amorphous La2Hf2O7 network, reaction Hf-O + NH3 → Hf-NH2 + H-O of one molecule with one Hf-O bond, at a representative 2.02 Å Hf–O bond, with the attacked Hf coordinated by 6 O, and the leaving O by 2 Hf and 1 La at 104° and 138° to that bond | PBE0-D3(BJ) on r²SCAN+rVV10 geometries (remark: a learned potential made the glass; the attacked bond doesn't fully break) | calculated gap of the cell at Γ (at the transition state) 5.71 eV | calculated gap of the cell at Γ (in the product) 5.60 eV
non-crystalline SiOCN with 11 atom % H (represented by Si40O40N18C10H14), reaction Si-O + HBr → Si-Br + H-O of one molecule with one Si-O bond, at a representative 1.61 Å Si–O bond, attacked Si coordinated by 2 O, 1 N and 1 C, leaving O by 2 Si, Si–O–Si angle 152° | PBE0-D3(BJ) on r²SCAN+rVV10 geometries (remark: the glass is a bond-switching model) | calculated gap of the cell at Γ (before the molecule comes) 6.04 eV | calculated gap of the cell at Γ (with the molecule beside it, before it reacts) 6.03 eV
amorphous Na2Si2O5 network, reaction Na-O + NH3 → Na-NH2 + H-O of one molecule with one Na-O bond, reacting bond 2.2 Å long, chosen for low transition-state and product energies, attacked atom Na bonded to 3 O, leaving atom O bonded to 1 Si and 2 Na, angles 87° and 145° to the bond | r²SCAN+rVV10 (remark: a learned potential made the glass) | calculated gap of the cell at Γ (before the molecule comes) 3.90 eV | calculated gap of the cell at Γ (with the molecule beside it, before it reacts) 3.94 eV | calculated gap of the cell at Γ (at the transition state) 2.79 eV | calculated gap of the cell at Γ (in the product) 2.76 eV
amorphous GeSe2, reaction Ge-Se + H2O → Ge-OH + H-Se of one molecule with one Ge-Se bond, at one 2.4 Å bond picked for a low product, with the attacked Ge bonded to 4 Se, and the leaving Se to 1 Se and 1 Ge at an angle of 108° to the bond | PBE0-D3(BJ) on r²SCAN+rVV10 geometries (remark: a learned potential made the glass) | calculated gap of the cell at Γ (before the molecule comes) 2.25 eV | calculated gap of the cell at Γ (with the molecule beside it, before it reacts) 2.29 eV | calculated gap of the cell at Γ (in the product) 2.26 eV
amorphous ZrSiO4, reaction Zr-O + NH3 → Zr-NH2 + H-O of one molecule with one Zr-O bond, at one 1.98 Å bond picked for a low transition state, with the attacked Zr bonded to 6 O, and the leaving O to 2 Zr at an angle of 103° to the bond | PBE0-D3(BJ) on r²SCAN+rVV10 geometries (remark: a learned potential made the glass; the attacked bond doesn't fully break) | calculated gap of the cell at Γ (at the transition state) 5.13 eV | calculated gap of the cell at Γ (in the product) 4.96 eV
amorphous TiSi2O6 network, reaction Si-O + NH3 → Si-NH2 + H-O of one molecule with one Si-O bond, for cleavage of an individual 1.66 Å Si–O bond chosen for a low-lying transition state, target Si bearing 4 O, departing O shared by 1 Si and 1 Ti, bridging angle 142° | PBE0-D3(BJ) on r²SCAN+rVV10 geometries (remark: a learned potential made the glass) | calculated gap of the cell at Γ (before the molecule comes) 5.79 eV | calculated gap of the cell at Γ (with the molecule beside it, before it reacts) 5.84 eV | calculated gap of the cell at Γ (in the product) 5.55 eV
amorphous MgSiO3 network, reaction Si-O + HCl → Si-Cl + H-O of one molecule with one Si-O bond, for cleavage of an individual 1.57 Å Si–O bond chosen for a low-lying transition state, target Si bearing 4 O, departing O shared by 1 Si and 1 Mg, bridging angle 117° | PBE0-D3(BJ) on r²SCAN+rVV10 geometries (remark: a learned potential made the glass) | calculated gap of the cell at Γ (before the molecule comes) 6.20 eV
amorphous Nb2O5 network, reaction Nb-O + NH3 → Nb-NH2 + H-O of one molecule with one Nb-O bond, one typical bond, r = 2.01 Å, θ(Nb–O–Nb) = 105°/124° to it, nearest neighbors of attacked Nb: 5 O, of leaving O: 3 Nb | PBE0-D3(BJ) on r²SCAN+rVV10 geometries (remark: a learned potential made the glass) | calculated gap of the cell at Γ (before the molecule comes) 4.86 eV | calculated gap of the cell at Γ (with the molecule beside it, before it reacts) 4.92 eV | calculated gap of the cell at Γ (at the transition state) 4.66 eV | calculated gap of the cell at Γ (in the product) 4.49 eV
amorphous GeS2 network, reaction S-S + CH3OH → S-OCH3 + H-S of one molecule with one S-S bond, typical homopolar bond of 2.05 Å, target S with 1 S and 1 Ge neighbours, departing S with 1 S and 1 Ge neighbours, making 93° with the bond | PBE0-D3(BJ) on r²SCAN+rVV10 geometries (remark: a learned potential made the glass) | calculated gap of the cell at Γ (before the molecule comes) 3.00 eV | calculated gap of the cell at Γ (with the molecule beside it, before it reacts) 2.98 eV | calculated gap of the cell at Γ (in the product) 3.12 eV
amorphous SiO2 (densified), reaction Si-O + H2 → Si-H + H-O of one molecule with one Si-O bond, one bond selected for low ETS, r = 1.65 Å, CN(attacked Si) = 4 O, CN(leaving O) = 2 Si, θ(Si–O–Si) = 123° | PBE0-D3(BJ) on r²SCAN+rVV10 geometries (remark: the glass is a bond-switching model) | calculated gap of the cell at Γ (before the molecule comes) 8.34 eV | calculated gap of the cell at Γ (with the molecule beside it, before it reacts) 8.39 eV | calculated gap of the cell at Γ (at the transition state) 8.15 eV | calculated gap of the cell at Γ (in the product) 8.15 eV
borosilicate glass with four B to 15 Si (modelled as Si30B8O72), reaction Si-O + HCl → Si-Cl + H-O of one molecule with one Si-O bond, at one 1.62 Å bond picked for a low transition state, with the attacked Si bonded to 4 O, and the leaving O to 1 B and 1 Si at an angle of 136° to the bond | PBE0-D3(BJ) on r²SCAN+rVV10 geometries (remark: the glass is a bond-switching model) | calculated gap of the cell at Γ (before the molecule comes) 8.24 eV | calculated gap of the cell at Γ (with the molecule beside it, before it reacts) 7.97 eV | calculated gap of the cell at Γ (at the transition state) 7.71 eV | calculated gap of the cell at Γ (in the product) 8.26 eV
amorphous HfAl2O5 network, reaction Hf-O + HBr → Hf-Br + H-O of one molecule with one Hf-O bond, one reaction site chosen for a low transition state: 2.11 Å bond, attacked Hf 7-fold coordinated by O, leaving O linked to 3 Hf and 1 Al, making angles of 93°, 105° and 150° with the bond | PBE0-D3(BJ) on r²SCAN+rVV10 geometries (remark: a learned potential made the glass; the molecule falls apart with no barrier; the attacked bond doesn't fully break) | calculated gap of the cell at Γ (in the product) 6.26 eV